{"compound": "BaCaSnAsP", "space_group": "Cmc21", "method": "hybrid DFT (HSE06)", "calculated bandgap [eV]": 1.09}
{"compound": "(110) cubic CrIrGa2 surface", "space_group": "Fm-3m, No. 225", "system": "6.4 Å film", "method": "DFT (LDA)", "remark": "doubtful: it includes the strain energy of another functional's geometry", "surface energy per unit area [J/m2]": 1.74}
{"compound": "monoclinic Cs2TeO2F4", "space_group": "C2/m, No. 12", "method": "MS-PBEl", "remark": "doubtful: it includes the strain energy of another functional's geometry", "formation energy per atom [eV per atom]": -2.01}
{"compound": "(100) orthorhombic Zn3S2Te surface", "space_group": "Imm2, No. 44", "system": "9.9 Å film", "method": "MS1", "E_vac − E_CBM [eV]": 3.33}
{"compound": "orthorhombic Al4GaNP4", "space_group": "Imm2, No. 44", "method": "PET-MAD-S 1.6 (machine-learned potential)", "bulk modulus K [GPa]": 91}
{"compound": "triclinic SrAg3Ga9", "space_group": "P-1, No. 2", "system": "neutral Ga vacancy (VGa) (10-fold site), 26-atom cell, from the pure elements", "method": "r2SCAN-L", "remark": "doubtful: it includes the strain energy of another functional's geometry", "defect formation energy [eV]": -0.58}
{"compound": "(110) tetragonal Y5Ru4Ni surface", "space_group": "P4/mmm, No. 123", "system": "4.8 Å film", "method": "OFR2", "remark": "doubtful", "density of electronic states g(E) within roughly 0.2 eV on either side of the Fermi level [states/eV per atom]": 0.692}
{"compound": "(110) tetragonal Sc5Sb4S surface", "space_group": "I4/mmm, No. 139", "system": "5.7 Å film", "method": "SOGGA", "vacuum work function [eV]": 3.99}
{"compound": "monoclinic Pb4CdSeS2Te2", "space_group": "C2/m, No. 12", "method": "DFT (PBEsol)", "volume [Å3/atom]": 27.8}
{"compound": "Sn2GeTe2Se2", "space_group": "C2/m", "method": "PET-OMAD-S (machine-learned potential)", "modulus of rigidity (Hill average) [GPa]": 16.34, "VRH-averaged elastic modulus E [GPa]": 43.68, "highest Γ-point phonon frequency of the simulation cell [cm^-1]": 167.1, "mixing energy relative to Sn2GeTe4 and Sn2GeSe4 in the C2/m structure [meV per atom]": 12.07, "Hill-averaged Poisson ratio": 0.337, "longitudinal wave speed c_L in a polycrystal [km/s]": 3.255}
{"compound": "SrCuGe", "space_group": "P63/mmc", "system": "neutral Ge vacancy, 24-atom cell", "method": "r2SCAN+SOC", "density of electronic states g(E) within roughly 0.4 eV on either side of the Fermi level [states/eV per atom]": 0.514}
{"compound": "triclinic In4Ga4As3Sb5", "space_group": "P1, No. 1", "system": "neutral Sb on the Ga site (SbGa) (site 4 of 4), 32-atom cell, from the pure elements", "method": "SG4", "remark": "doubtful: it includes the strain energy of another functional's geometry", "defect formation energy [eV]": 1.36}